DFT-PBEsol run on tetragonal ordered HfSn0.5Si0.25Ge0.25O4 (#115) (remark: doubtful: the cell and its end members may not have kept one structure) finished: Hf2SnSiO8–Hf2SnGeO8 mixing energy (I-4m2 endmembers as reference) = 1.050 meV/atom